Q: What does PBE give for a two-dimensional structure of AsSbSeTe₂?
A: The ionization energy is 4.94 eV.

Q: What does PBEsol give for a two-dimensional structure of HfPtSe₂Te₂ (remark: doubtful)?
A: The ionization energy is 4.71 eV.

Task: estimate the HSE06@PBE result for a two-dimensional structure of Sb₂S₃ (antimony trisulfide).
Answer: ionization energy 6.10 eV

Q: What does HSE06 give for a two-dimensional structure of PbSnO₂ (-1.5% uniaxial strain along the shortest lattice vector) (remark: doubtful)?
A: The ionization energy is 6.33 eV.

Q: What does PBE0@PBE give for a two-dimensional structure of BiSb₅Se₉?
A: The ionization energy is 6.11 eV.

Q: What does HSE06@PBE give for a two-dimensional structure of W₂Se₃S (+3% uniaxial strain along the shortest lattice vector)?
A: The ionization energy is 5.41 eV.

Q: What does LDA give for a sheet of InGaS2 (on the lattice of InGaSe2) (remark: doubtful)?
A: The ionization energy is 6.40 eV.

Q: What does r2SCAN give for a two-dimensional structure of WMoO₆ (-1.5% in-plane biaxial strain) (remark: doubtful)?
A: The ionization energy is 8.25 eV.

Q: What does RPBE give for a two-dimensional structure of PbSnS₂ (+0.75% in-plane biaxial strain) (remark: doubtful)?
A: The ionization energy is 4.89 eV.

Task: estimate the HSE06 result for a sheet of Sn2ZrS6 (on the lattice of Sn2GeS6).
Answer: ionization energy 7.32 eV

Task: estimate the revPBE result for a two-dimensional structure of Zr₂SnPtSe₈.
Answer: ionization energy 5.52 eV

Q: What does r2SCAN give for a two-dimensional structure of HfSe₂ (hafnium diselenide) (lattice fixed to that of TiSe₂)?
A: The ionization energy is 5.25 eV.

Q: What does PBE give for a two-dimensional structure of WMoS₄?
A: The ionization energy is 5.85 eV.

Q: What does rSCAN give for a two-dimensional structure of Mo₂Se₂STe (remark: doubtful)?
A: The ionization energy is 5.14 eV.

Q: What does PBE give for a two-dimensional structure of ZrSSe?
A: The ionization energy is 5.88 eV.

Task: estimate the PBE result for a two-dimensional structure of Sn₃PbS₂Se₂ (remark: doubtful).
Answer: ionization energy 4.39 eV

Task: estimate the PBEsol+D3(BJ) result for a sheet of Sn2PNCl2 (remark: doubtful).
Answer: ionization energy 5.74 eV

Q: What does HSE06 give for a two-dimensional structure of SnS₂ (tin disulfide)?
A: The ionization energy is 7.42 eV.

Task: estimate the HSE06@PBE result for a sheet of Mo3S4Se2 (+0.5% biaxial strain in its plane) (remark: doubtful).
Answer: ionization energy 6.14 eV

Q: What does PBEsol+SOC give for a two-dimensional structure of WSeTe (+1.2% in-plane biaxial strain)?
A: The ionization energy is 4.66 eV.

Task: estimate the LDA result for a sheet of ScSbSeSTe (+2% biaxial strain in its plane) (remark: doubtful).
Answer: ionization energy 6.39 eV

Task: estimate the PBE result for a sheet of BiSbTe3.
Answer: ionization energy 5.17 eV

Task: estimate the r2SCAN result for a two-dimensional structure of In₂SeS (+1% in-plane biaxial strain) (remark: doubtful).
Answer: ionization energy 6.30 eV

Task: estimate the HSE06 result for a sheet of SnSe (remark: doubtful: the k-points may have missed a band edge, or a crossing of bands).
Answer: ionization energy 4.36 eV

Q: What does HSEsol give for a two-dimensional structure of PtSe₂ (platinum diselenide)?
A: The ionization energy is 6.25 eV.

Q: What does PBEsol give for a two-dimensional structure of PbSe (lead selenide) (+1% in-plane biaxial strain)?
A: The ionization energy is 4.52 eV.

Task: estimate the PBE result for a two-dimensional structure of Bi₂In₂Se₃TeS₂ (remark: doubtful).
Answer: ionization energy 5.99 eV

Q: What does HSE06@PBE give for a two-dimensional structure of SnTe (tin telluride)?
A: The ionization energy is 4.03 eV.

Q: What does HSE06 give for a two-dimensional structure of ZrTi₃S₈?
A: The ionization energy is 6.44 eV.

Task: estimate the PBEsol result for a sheet of CdI2 (+2.25% biaxial strain in its plane).
Answer: ionization energy 6.44 eV

Task: estimate the PBEsol result for a two-dimensional structure of HfS₂ (hafnium disulfide).
Answer: ionization energy 6.31 eV

Task: estimate the PBE result for a two-dimensional structure of CdCl₂ (cadmium chloride) (ε_yy = +3%, other strain components zero, y in-plane and ⊥ shortest lattice vector).
Answer: ionization energy 8.03 eV